Task: estimate the r2SCAN result for the intermetallic LiMgAu(110) surface [F-43m, #216].
Answer: vacuum work function 3.44 eV

Task: estimate the r2SCAN result for interstitial N in SrAl3 [P63/mmc] (remark: sensitive to the k-mesh).
Answer: binding energy of a single interstitial N atom 1.57 eV

Q: What does r2SCAN give for VSiAs [P4/nmm, #129]?
A: The volume is 14.2 Å³ per atom.

Task: estimate the HSE06+D3 result for W6CdPb2S14Cl14 [R-3, #148].
Answer: calculated smallest direct gap 2.54 eV, calculated fundamental gap including spin–orbit effects 1.90 eV, crystallographic density D_x 5.14 g/cm^3 and energy relative to the most stable decomposition products 141 meV atom⁻¹

Task: estimate the r2SCAN result for a neutral S vacancy (V(S)) in BiY13BaK12S25 [P1, #1].
Answer: change in net magnetic moment per vacancy 0.00 Bohr magnetons

Task: estimate the G₀W₀@r2SCAN result for Zr3GeO7 [C2/c, #15] (start: r²SCAN).
Answer: minimum direct band gap E_g (G0W0 on r2SCAN) 4.17 eV and minimum direct gap minus fundamental gap from G0W0 on top of r2SCAN 0.00 eV

Task: estimate the r2SCAN result for AlTlRbCsO4 [I-4, #82].
Answer: energy relative to the most stable decomposition products 60 meV atom⁻¹

Task: estimate the r2SCAN result for CaMg3S4 (calcium magnesium sulfide) [R-3m, #166].
Answer: hydrogenic donor ionization energy E_D 57.8 meV, donor Bohr radius 8.7 Å and static relative permittivity ε_r screening a point charge 14.1